DD-PBE0 + transition-state theory with r²SCAN prefactors predicts that interstitial H in amorphous In-Ga-Zn-O with an In:Ga:Zn atomic ratio of 3:2:1 (averaged over samples) (remark: a learned potential made the glass; the activation energy is too high, to judge by measurements) has a log D (base 10, D in cm²/s) at 100 °C with EF pinned at the CBM and trapping in the -1 charge state of -17.5, a log D (base 10, D in cm²/s) at 200 °C with EF pinned at the CBM and trapping in the -1 charge state of -14.1, a log D (base 10, D in cm²/s) at 300 °C with EF pinned at the CBM and trapping in the -1 charge state of -11.9 and a log D (base 10, D in cm²/s) at 400 °C with EF pinned at the CBM and trapping in the -1 charge state of -10.3. HSE06 + transition-state theory with r²SCAN prefactors predicts that oxygen vacancy (V_O) in a-Ga2O3 (sample #4, 180 atoms) (remark: a learned potential made the glass; not checked against measurements; corrected for the glass's own relaxation; a lower path may be missing) has a log D (base 10, D in cm²/s) at 100 °C with EF pinned at the CBM and trapping in the 0 charge state of -30.4, a log D (base 10, D in cm²/s) at 200 °C with EF pinned at the CBM and trapping in the 0 charge state of -24.0, a log D (base 10, D in cm²/s) at 300 °C with EF pinned at the CBM and trapping in the 0 charge state of -19.9 and a log D (base 10, D in cm²/s) at 400 °C with EF pinned at the CBM and trapping in the 0 charge state of -17.0. HSE06 (relaxed in HSE06) + transition-state theory with r²SCAN prefactors gives H_i defect in amorphous Ga-Zn oxide, cation ratio Ga:Zn = 1:2 (sample #7, 156 atoms) (remark: a learned potential made the glass; the activation energy is too high, to judge by measurements) a common logarithm of the defect's diffusion coefficient in cm² s⁻¹, charge state +1, 100 °C of -20.7, a common logarithm of the defect's diffusion coefficient in cm² s⁻¹, charge state +1, 200 °C of -16.6, a common logarithm of the defect's diffusion coefficient in cm² s⁻¹, charge state +1, 300 °C of -13.9 and a common logarithm of the defect's diffusion coefficient in cm² s⁻¹, charge state +1, 400 °C of -12.0. DD-PBE0 + transition-state theory with r²SCAN prefactors predicts that vacant O site in amorphous In–Ga–Zn oxide (In:Ga:Zn = 1:3:2) (sample #1, 168 atoms) (remark: a learned potential made the glass; not checked against measurements; corrected for the glass's own relaxation) has a log D (base 10, D in cm²/s) at 100 °C with EF pinned at the CBM and trapping in the 0 charge state of -32.3, a log D (base 10, D in cm²/s) at 200 °C with EF pinned at the CBM and trapping in the 0 charge state of -25.7, a log D (base 10, D in cm²/s) at 300 °C with EF pinned at the CBM and trapping in the 0 charge state of -21.4 and a log D (base 10, D in cm²/s) at 400 °C with EF pinned at the CBM and trapping in the 0 charge state of -18.3. r²SCAN + transition-state theory gives interstitial H in amorphous In-Zn oxide (In:Zn = 1:2) (156-atom sample no. 2) (remark: a learned potential made the glass; the activation energy is too high, to judge by measurements; corrected for the glass's own relaxation) a common logarithm of the defect's diffusion coefficient in cm² s⁻¹, charge state +1, 100 °C of -19.8, a common logarithm of the defect's diffusion coefficient in cm² s⁻¹, charge state +1, 200 °C of -15.9, a common logarithm of the defect's diffusion coefficient in cm² s⁻¹, charge state +1, 300 °C of -13.3 and a common logarithm of the defect's diffusion coefficient in cm² s⁻¹, charge state +1, 400 °C of -11.6. DD-PBE0 + transition-state theory with r²SCAN prefactors gives interstitial H in amorphous In-Ga-Zn-O with an In:Ga:Zn atomic ratio of 1:3:6 (sample #1, 154 atoms) (remark: a learned potential made the glass; the activation energy is too high, to judge by measurements) a log D (base 10, D in cm²/s) at 100 °C with EF pinned at the CBM and trapping in the -1 charge state of -23.7, a log D (base 10, D in cm²/s) at 200 °C with EF pinned at the CBM and trapping in the -1 charge state of -18.9, a log D (base 10, D in cm²/s) at 300 °C with EF pinned at the CBM and trapping in the -1 charge state of -15.8 and a log D (base 10, D in cm²/s) at 400 °C with EF pinned at the CBM and trapping in the -1 charge state of -13.6. DD-PBE0 + transition-state theory with r²SCAN prefactors gives interstitial H in amorphous In-Ga-Zn-O with an In:Ga:Zn atomic ratio of 1:4:1 (sample #2, 174 atoms) (remark: a learned potential made the glass; the activation energy is too high, to judge by measurements) a log D (base 10, D in cm²/s) at 100 °C with EF pinned at the CBM and trapping in the -1 charge state of -27.6, a log D (base 10, D in cm²/s) at 200 °C with EF pinned at the CBM and trapping in the -1 charge state of -21.9, a log D (base 10, D in cm²/s) at 300 °C with EF pinned at the CBM and trapping in the -1 charge state of -18.1 and a log D (base 10, D in cm²/s) at 400 °C with EF pinned at the CBM and trapping in the -1 charge state of -15.4. DD-PBE0 + transition-state theory with r²SCAN prefactors gives H_i defect in amorphous In-Zn oxide, cation ratio In:Zn = 1:1 (averaged over samples) (remark: a learned potential made the glass; the activation energy is too high, to judge by measurements) a log D (base 10, D in cm²/s) at 100 °C with EF pinned at the CBM and trapping in the -1 charge state of -17.3, a log D (base 10, D in cm²/s) at 200 °C with EF pinned at the CBM and trapping in the -1 charge state of -14.0, a log D (base 10, D in cm²/s) at 300 °C with EF pinned at the CBM and trapping in the -1 charge state of -11.9 and a log D (base 10, D in cm²/s) at 400 °C with EF pinned at the CBM and trapping in the -1 charge state of -10.4. HSE06 (relaxed in HSE06) + transition-state theory with r²SCAN prefactors gives H_i defect in amorphous Ga-Zn oxide, cation ratio Ga:Zn = 2:1 (sample #1, 168 atoms) (remark: a learned potential made the glass; the activation energy is too high, to judge by measurements) a log D (base 10, D in cm²/s) at 100 °C with EF pinned at the CBM and trapping in the -1 charge state of -16.8, a log D (base 10, D in cm²/s) at 200 °C with EF pinned at the CBM and trapping in the -1 charge state of -13.4, a log D (base 10, D in cm²/s) at 300 °C with EF pinned at the CBM and trapping in the -1 charge state of -11.3 and a log D (base 10, D in cm²/s) at 400 °C with EF pinned at the CBM and trapping in the -1 charge state of -9.8. HSE06 (relaxed in HSE06) + transition-state theory with r²SCAN prefactors gives interstitial H in amorphous In-Ga-Zn-O with an In:Ga:Zn atomic ratio of 2:1:3 (averaged over samples) (remark: a learned potential made the glass; the activation energy is too high, to judge by measurements) a common logarithm of the defect's diffusion coefficient in cm² s⁻¹, charge state +1, 100 °C of -18.8, a common logarithm of the defect's diffusion coefficient in cm² s⁻¹, charge state +1, 200 °C of -15.1, a common logarithm of the defect's diffusion coefficient in cm² s⁻¹, charge state +1, 300 °C of -12.7 and a common logarithm of the defect's diffusion coefficient in cm² s⁻¹, charge state +1, 400 °C of -11.0. HSE06 + transition-state theory with r²SCAN prefactors gives vacant O site in amorphous In–Ga–Zn oxide (In:Ga:Zn = 5:1:3) (sample #5, 168 atoms) (remark: a learned potential made the glass; not checked against measurements) a common logarithm of the defect's diffusion coefficient in cm² s⁻¹, charge state +2, 100 °C of -20.0, a common logarithm of the defect's diffusion coefficient in cm² s⁻¹, charge state +2, 200 °C of -16.0, a common logarithm of the defect's diffusion coefficient in cm² s⁻¹, charge state +2, 300 °C of -13.4 and a common logarithm of the defect's diffusion coefficient in cm² s⁻¹, charge state +2, 400 °C of -11.6. r²SCAN + transition-state theory predicts that O-vacancy defect in an a-In-Zn-O film composition of In:Zn = 1:5 (atomic) (sample #1, 150 atoms) (remark: a learned potential made the glass; not checked against measurements; corrected for the glass's own relaxation) has a common logarithm of the defect's diffusion coefficient in cm² s⁻¹, charge state +2, 100 °C of -14.7, a common logarithm of the defect's diffusion coefficient in cm² s⁻¹, charge state +2, 200 °C of -11.7, a common logarithm of the defect's diffusion coefficient in cm² s⁻¹, charge state +2, 300 °C of -9.7 and a common logarithm of the defect's diffusion coefficient in cm² s⁻¹, charge state +2, 400 °C of -8.4. DD-PBE0 + transition-state theory with r²SCAN prefactors predicts that an O vacancy in amorphous In-Ga oxide (In:Ga = 2:1) (180-atom sample no. 5) (remark: a learned potential made the glass; not checked against measurements; corrected for the glass's own relaxation) has a common logarithm of the defect's diffusion coefficient in cm² s⁻¹, charge state +2, 100 °C of -16.8, a common logarithm of the defect's diffusion coefficient in cm² s⁻¹, charge state +2, 200 °C of -13.7, a common logarithm of the defect's diffusion coefficient in cm² s⁻¹, charge state +2, 300 °C of -11.7 and a common logarithm of the defect's diffusion coefficient in cm² s⁻¹, charge state +2, 400 °C of -10.3. HSE06 + transition-state theory with r²SCAN prefactors gives H_i in amorphous InGaZnO4 with a low mass density of 5.24 g/cm³ (sample #7, 168 atoms) (remark: a learned potential made the glass; the activation energy is too high, to judge by measurements) a common logarithm of the defect's diffusion coefficient in cm² s⁻¹, charge state +1, 100 °C of -17.0, a common logarithm of the defect's diffusion coefficient in cm² s⁻¹, charge state +1, 200 °C of -13.8, a common logarithm of the defect's diffusion coefficient in cm² s⁻¹, charge state +1, 300 °C of -11.8 and a common logarithm of the defect's diffusion coefficient in cm² s⁻¹, charge state +1, 400 °C of -10.3. HSE06 + transition-state theory with r²SCAN prefactors predicts that O-vacancy defect in an a-In-Ga-O film composition of In:Ga = 1:5 (atomic) (sample #5, 180 atoms) (remark: a learned potential made the glass; not checked against measurements) has a common logarithm of the defect's diffusion coefficient in cm² s⁻¹, charge state +2, 100 °C of -21.2, a common logarithm of the defect's diffusion coefficient in cm² s⁻¹, charge state +2, 200 °C of -16.9, a common logarithm of the defect's diffusion coefficient in cm² s⁻¹, charge state +2, 300 °C of -14.2 and a common logarithm of the defect's diffusion coefficient in cm² s⁻¹, charge state +2, 400 °C of -12.3. HSE06 (relaxed in HSE06) + transition-state theory with r²SCAN prefactors gives O-vacancy defect in an a-Ga-Zn-O film composition of Ga:Zn = 5:1 (atomic) (sample #1, 174 atoms) (remark: a learned potential made the glass; not checked against measurements; corrected for the glass's own relaxation; a lower path may be missing) a log D (base 10, D in cm²/s) at 100 °C with EF pinned at the CBM and trapping in the 0 charge state of -34.8, a log D (base 10, D in cm²/s) at 200 °C with EF pinned at the CBM and trapping in the 0 charge state of -27.7, a log D (base 10, D in cm²/s) at 300 °C with EF pinned at the CBM and trapping in the 0 charge state of -23.1 and a log D (base 10, D in cm²/s) at 400 °C with EF pinned at the CBM and trapping in the 0 charge state of -19.9. HSE06 (relaxed in HSE06) + transition-state theory with r²SCAN prefactors predicts that interstitial H in amorphous In-Ga-Zn-O with an In:Ga:Zn atomic ratio of 5:1:6 (sample #6, 162 atoms) (remark: a learned potential made the glass; the activation energy is too high, to judge by measurements) has a common logarithm of the defect's diffusion coefficient in cm² s⁻¹, charge state +1, 100 °C of -15.8, a common logarithm of the defect's diffusion coefficient in cm² s⁻¹, charge state +1, 200 °C of -12.6, a common logarithm of the defect's diffusion coefficient in cm² s⁻¹, charge state +1, 300 °C of -10.6 and a common logarithm of the defect's diffusion coefficient in cm² s⁻¹, charge state +1, 400 °C of -9.2. DD-PBE0 + transition-state theory with r²SCAN prefactors predicts that interstitial H in amorphous In-Ga-Zn-O with an In:Ga:Zn atomic ratio of 4:2:3 (sample #1, 168 atoms) (remark: a learned potential made the glass; the activation energy is too high, to judge by measurements; the highest saddle's energy is only estimated) has a common logarithm of the defect's diffusion coefficient in cm² s⁻¹, charge state +1, 100 °C of -21.5, a common logarithm of the defect's diffusion coefficient in cm² s⁻¹, charge state +1, 200 °C of -17.0, a common logarithm of the defect's diffusion coefficient in cm² s⁻¹, charge state +1, 300 °C of -14.0 and a common logarithm of the defect's diffusion coefficient in cm² s⁻¹, charge state +1, 400 °C of -12.0. DD-PBE0 + transition-state theory with r²SCAN prefactors gives interstitial H in amorphous In-Ga-Zn oxide (In:Ga:Zn = 3:1:1) (168-atom sample no. 2) (remark: a learned potential made the glass; the activation energy is too high, to judge by measurements; the highest saddle's energy is only estimated) a common logarithm of the defect's diffusion coefficient in cm² s⁻¹, charge state +1, 100 °C of -18.7, a common logarithm of the defect's diffusion coefficient in cm² s⁻¹, charge state +1, 200 °C of -14.9, a common logarithm of the defect's diffusion coefficient in cm² s⁻¹, charge state +1, 300 °C of -12.5 and a common logarithm of the defect's diffusion coefficient in cm² s⁻¹, charge state +1, 400 °C of -10.8. DD-PBE0 + transition-state theory with r²SCAN prefactors predicts that H_i defect in amorphous In-Ga oxide, cation ratio In:Ga = 1:1 (sample #1, 180 atoms) (remark: a learned potential made the glass; the activation energy is too high, to judge by measurements) has a common logarithm of the defect's diffusion coefficient in cm² s⁻¹, charge state +1, 100 °C of -20.5, a common logarithm of the defect's diffusion coefficient in cm² s⁻¹, charge state +1, 200 °C of -16.5, a common logarithm of the defect's diffusion coefficient in cm² s⁻¹, charge state +1, 300 °C of -13.9 and a common logarithm of the defect's diffusion coefficient in cm² s⁻¹, charge state +1, 400 °C of -12.0. r²SCAN + transition-state theory predicts that interstitial H in amorphous In-Ga-Zn-O with an In:Ga:Zn atomic ratio of 2:1:1 (sample #2, 171 atoms) (remark: a learned potential made the glass; the activation energy is too high, to judge by measurements) has a common logarithm of the defect's diffusion coefficient in cm² s⁻¹, charge state +1, 100 °C of -17.6, a common logarithm of the defect's diffusion coefficient in cm² s⁻¹, charge state +1, 200 °C of -14.2, a common logarithm of the defect's diffusion coefficient in cm² s⁻¹, charge state +1, 300 °C of -12.0 and a common logarithm of the defect's diffusion coefficient in cm² s⁻¹, charge state +1, 400 °C of -10.5. HSE06 + transition-state theory with r²SCAN prefactors gives an O vacancy in amorphous In-Ga-Zn oxide (In:Ga:Zn = 1:1:2) (162-atom sample no. 4) (remark: a learned potential made the glass; not checked against measurements; corrected for the glass's own relaxation) a common logarithm of the defect's diffusion coefficient in cm² s⁻¹, charge state +2, 100 °C of -15.5, a common logarithm of the defect's diffusion coefficient in cm² s⁻¹, charge state +2, 200 °C of -12.8, a common logarithm of the defect's diffusion coefficient in cm² s⁻¹, charge state +2, 300 °C of -11.0 and a common logarithm of the defect's diffusion coefficient in cm² s⁻¹, charge state +2, 400 °C of -9.8. DD-PBE0 + transition-state theory with r²SCAN prefactors predicts that interstitial H in amorphous In-Ga-Zn-O with an In:Ga:Zn atomic ratio of 10:1:1 (sample #6, 177 atoms) (remark: a learned potential made the glass; the activation energy is too high, to judge by measurements) has a common logarithm of the defect's diffusion coefficient in cm² s⁻¹, charge state +1, 100 °C of -17.7, a common logarithm of the defect's diffusion coefficient in cm² s⁻¹, charge state +1, 200 °C of -14.2, a common logarithm of the defect's diffusion coefficient in cm² s⁻¹, charge state +1, 300 °C of -12.0 and a common logarithm of the defect's diffusion coefficient in cm² s⁻¹, charge state +1, 400 °C of -10.4. HSE06 (relaxed in HSE06) + transition-state theory with r²SCAN prefactors predicts that vacant O site in amorphous In–Ga–Zn oxide (In:Ga:Zn = 2:1:2) (averaged over samples) (remark: a learned potential made the glass; not checked against measurements) has a common logarithm of the defect's diffusion coefficient in cm² s⁻¹, charge state +2, 100 °C of -20.5, a common logarithm of the defect's diffusion coefficient in cm² s⁻¹, charge state +2, 200 °C of -16.5, a common logarithm of the defect's diffusion coefficient in cm² s⁻¹, charge state +2, 300 °C of -14.0 and a common logarithm of the defect's diffusion coefficient in cm² s⁻¹, charge state +2, 400 °C of -12.2. HSE06 (relaxed in HSE06) + transition-state theory with r²SCAN prefactors predicts that O-vacancy defect in an a-Ga-Zn-O film composition of Ga:Zn = 1:5 (atomic) (averaged over samples) (remark: a learned potential made the glass; not checked against measurements) has a log D (base 10, D in cm²/s) at 100 °C with EF pinned at the CBM and trapping in the 0 charge state of -24.5, a log D (base 10, D in cm²/s) at 200 °C with EF pinned at the CBM and trapping in the 0 charge state of -19.5, a log D (base 10, D in cm²/s) at 300 °C with EF pinned at the CBM and trapping in the 0 charge state of -16.3 and a log D (base 10, D in cm²/s) at 400 °C with EF pinned at the CBM and trapping in the 0 charge state of -14.1. r²SCAN + transition-state theory gives H_i defect in amorphous In-Ga oxide, cation ratio In:Ga = 3:1 (averaged over samples) (remark: a learned potential made the glass; the activation energy is too high, to judge by measurements) a log D (base 10, D in cm²/s) at 100 °C with EF pinned at the CBM and trapping in the -1 charge state of -18.3, a log D (base 10, D in cm²/s) at 200 °C with EF pinned at the CBM and trapping in the -1 charge state of -14.8, a log D (base 10, D in cm²/s) at 300 °C with EF pinned at the CBM and trapping in the -1 charge state of -12.5 and a log D (base 10, D in cm²/s) at 400 °C with EF pinned at the CBM and trapping in the -1 charge state of -10.9. r²SCAN + transition-state theory gives H_i defect in amorphous In-Zn oxide, cation ratio In:Zn = 5:1 (sample #3, 174 atoms) (remark: a learned potential made the glass; the activation energy is too high, to judge by measurements; corrected for the glass's own relaxation) a common logarithm of the defect's diffusion coefficient in cm² s⁻¹, charge state +1, 100 °C of -15.3, a common logarithm of the defect's diffusion coefficient in cm² s⁻¹, charge state +1, 200 °C of -12.5, a common logarithm of the defect's diffusion coefficient in cm² s⁻¹, charge state +1, 300 °C of -10.6 and a common logarithm of the defect's diffusion coefficient in cm² s⁻¹, charge state +1, 400 °C of -9.4. r²SCAN + transition-state theory gives O-vacancy defect in an a-In-Zn-O film composition of In:Zn = 1:3 (atomic) (sample #2, 153 atoms) (remark: a learned potential made the glass; not checked against measurements) a common logarithm of the defect's diffusion coefficient in cm² s⁻¹, charge state +2, 100 °C of -18.9, a common logarithm of the defect's diffusion coefficient in cm² s⁻¹, charge state +2, 200 °C of -14.9, a common logarithm of the defect's diffusion coefficient in cm² s⁻¹, charge state +2, 300 °C of -12.3 and a common logarithm of the defect's diffusion coefficient in cm² s⁻¹, charge state +2, 400 °C of -10.5. HSE06 + transition-state theory with r²SCAN prefactors predicts that interstitial H in amorphous In-Ga-Zn-O with an In:Ga:Zn atomic ratio of 2:2:1 (sample #7, 168 atoms) (remark: a learned potential made the glass; the activation energy is too high, to judge by measurements) has a common logarithm of the defect's diffusion coefficient in cm² s⁻¹, charge state +1, 100 °C of -17.5, a common logarithm of the defect's diffusion coefficient in cm² s⁻¹, charge state +1, 200 °C of -14.1, a common logarithm of the defect's diffusion coefficient in cm² s⁻¹, charge state +1, 300 °C of -11.9 and a common logarithm of the defect's diffusion coefficient in cm² s⁻¹, charge state +1, 400 °C of -10.3. HSE06 + transition-state theory with r²SCAN prefactors predicts that interstitial H in amorphous In-Ga-Zn-O with an In:Ga:Zn atomic ratio of 3:1:2 (sample #3, 168 atoms) (remark: a learned potential made the glass; the activation energy is too high, to judge by measurements; corrected for the glass's own relaxation) has a common logarithm of the defect's diffusion coefficient in cm² s⁻¹, charge state +1, 100 °C of -19.0, a common logarithm of the defect's diffusion coefficient in cm² s⁻¹, charge state +1, 200 °C of -15.3, a common logarithm of the defect's diffusion coefficient in cm² s⁻¹, charge state +1, 300 °C of -12.9 and a common logarithm of the defect's diffusion coefficient in cm² s⁻¹, charge state +1, 400 °C of -11.3. r²SCAN + transition-state theory gives O-vacancy defect in an a-In-Ga-O film composition of In:Ga = 1:2 (atomic) (sample #8, 180 atoms) (remark: a learned potential made the glass; not checked against measurements; corrected for the glass's own relaxation; a lower path may be missing) a log D (base 10, D in cm²/s) at 100 °C with EF pinned at the CBM and trapping in the 0 charge state of -26.8, a log D (base 10, D in cm²/s) at 200 °C with EF pinned at the CBM and trapping in the 0 charge state of -21.1, a log D (base 10, D in cm²/s) at 300 °C with EF pinned at the CBM and trapping in the 0 charge state of -17.3 and a log D (base 10, D in cm²/s) at 400 °C with EF pinned at the CBM and trapping in the 0 charge state of -14.8.